{"compound": "HBr bound to the (001) face of β-Mo2N terminated by both molybdenum and nitrogen", "method": "rev-vdW-DF2", "remark": "this method missed its lab check; some starts fell apart, so it may be short-lived", "adsorbate binding energy (negative = attractive) [eV]": -0.55}
{"compound": "[Fe(CN)(H2O)5]²⁺(aq)", "system": "octahedral, sextet, ligand bound by 1 C; ligand, in any protonation state: cyanide", "method": "ωB97M-V/SMD//B3LYP-D4 with no outer waters", "Wiberg bond order of the Fe–C bond to the ligand": 0.43, "lowest Fe–H2O bond order (Wiberg)": 0.20, "maximum iron–water bond order (Wiberg)": 0.25}
{"compound": "low-density a-InGaZnO4 (ρ = 5.53 g/cm³)", "system": "Ga atom (bonded to 4 O; 3.37 Å from the defect) at interstitial H (charge -1; as a hydroxyl; nearest metals Ga at 2.4 Å, Zn at 2.5 Å, In at 3.1 Å, Ga at 3.4 Å and Zn at 3.6 Å)", "method": "r²SCAN", "remark": "such values missed their lab check; a learned potential made the glass; metals trap two of the electrons, and in HSE06 such forms are almost never as stable as charge +1; includes a lasting rearrangement of the glass", "C_Q (e²qQ/h) of ⁷¹Ga [MHz]": 15.5, "EFG tensor asymmetry": 0.75}
{"compound": "amorphous In-Ga oxide (In:Ga = 1:1)", "system": "O atom (bonded to 2 In and 2 Ga; 2.82 Å from the defect) at an O vacancy holding one H (charge -1; as H on metal; the missing O was bonded to 3 In; nearest metals In at 1.7 Å, In at 1.9 Å, In at 2.4 Å, Ga at 3.4 Å and In at 3.4 Å)", "method": "HSE06 on r2SCAN geometries", "remark": "such values missed their lab check; a learned potential made the glass; metals trap two of the electrons, and in HSE06 such forms are almost never as stable as charge +1", "NQCC C_Q for ¹⁷O [MHz]": 3.21}
{"compound": "HI adsorbed on Mo(110) with an O precoverage of 10.7 nm⁻²", "system": "A = 1.12 nm²", "method": "rev-vdW-DF2", "remark": "the layer has a lower arrangement that the search missed", "sum of net atomic Bader charges over the adsorbate [e]": 0.16, "change in work function due to adsorption [eV]": -0.59, "highest harmonic vibrational frequency of the adsorbate [1/cm]": 2006}
{"compound": "reaction 5 Al(C2H5)3(g) + TiBr4(g) → TiAl(s) + 4 Al(C2H5)2Br(g) + 7/2 C2H4(g) + 7/2 C2H6(g)", "method": "ωB97M-V with measured sublimation enthalpies and rev-vdW-DF2's formation energy of the solid", "remark": "this method missed its lab check", "ΔH(298 K) of reaction [eV]": -1.48}
{"compound": "bare (001) face of TiSi2 in the C54 structure (Strukturbericht notation)", "system": "MoO2Cl2 adsorbed on a full inhibitor layer of trimethoxy(propyl)silane (bound by Si(nPr)(OMe)3 → SiC5H13O2* + CH3O*; 1.3 per nm²), less one molecule per cell,, supercell area of 1.57 nm²", "method": "transition-state theory on rev-vdW-DF2//r2SCAN+rVV10", "remark": "not checked against measurements; the slab has a lower form; with estimated vibrations", "Arrhenius activation energy of molecular desorption at 400 °C [eV]": 4.50, "log10 of the rate constant for non-dissociative desorption in s⁻¹ at 250 °C": -25.5, "log10 of the rate constant for non-dissociative desorption in s⁻¹ at 400 °C": -15.8, "log10 of the rate constant for non-dissociative desorption in s⁻¹ at 550 °C": -9.7}
{"compound": "hydrogenated amorphous silicon carbonitride (a-SiCN:H, 21 at.% H, Si46N32C26H28 cell)", "system": "one CH4 molecule, in the transition state at the diffusion bottleneck of one model cell, within a ring of 10 silicon, 4 carbon and 6 nitrogen atoms, centred 1.18 Å from the nearest atom of the undistorted glass, with a closest contact of 1.65 Å between H and H", "method": "r2SCAN+rVV10", "remark": "the glass is a bond-switching model; for the intact gas, which may also react with the glass", "maximum guest harmonic frequency in the frozen-host approximation [1/cm]": 3300, "2nd highest harmonic eigenfrequency of the guest with the glass immobilised [1/cm]": 3250, "guest harm. vib. freq. (3rd highest, glass fixed) [1/cm]": 3150, "ω_harm of the guest (4th highest mode, fixed host) [1/cm]": 3040, "ω_harm of the guest (5th highest mode, fixed host) [1/cm]": 1560, "ω_harm of the guest (6th highest mode, fixed host) [1/cm]": 1540}
{"compound": "gas-phase dissociation SiMe(NCO) → Si(NCO) + CH3", "method": "CCSD(T)//ωB97X-D3(BJ)", "remark": "not checked against measurements", "bond dissociation energy (BDE) at 0 K [eV]": 3.12}
{"compound": "amorphous TiO2 with 4.1 OH per nm²", "system": "reaction O-H* + HfCl4 → O-HfCl3* + HCl at a full inhibitor layer of bis(dimethylamino)dimethylsilane (bound by SiMe2(NMe2)2 + H* → SiC4H12N* + C2H7N; 2.0 per nm²), 1.46 nm² cell", "method": "r2SCAN+rVV10", "remark": "not checked against measurements; one patch of a glass that a learned potential made; the separated products may be too high", "reaction energy including product desorption, relative to the separated reactants [eV]": -0.15}
{"compound": "the product complex of the gas-phase reaction Si(CH3)2(N(CH3)2)2 + B(OH)(OSiH3)2 → Si(CH3)2(N(CH3)2)(OB(OSiH3)2) + HN(CH3)2", "system": "singlet; second reactant: a molecular model of boron's hydroxyl; surface modeled: silica", "method": "r2SCAN-D4//ωB97X-D3(BJ)", "remark": "not checked against measurements", "ΔH_298 with respect to the isolated reactants [kJ/mol]": -126.5}
{"compound": "V_O with 2 added H near the a-Al2O3/a-InGaZn4O7 interface", "system": "z = 5.2 Å into amorphous Al2O3, with z = 0 at interface 1", "method": "HSE", "remark": "one site in one model; a nearby site is lower; a lower state of another sort isn't counted; includes a wider rearrangement of the stack; a lower structure may be missing; the passivant doesn't stay bonded at the defect; an unsure charge correction; not checked against measurements", "reaction energy of passivation with H2 as the atomic reservoir, EF at midgap of amorphous InGaZn4O7 (negative if exothermic) [eV]": -2.30}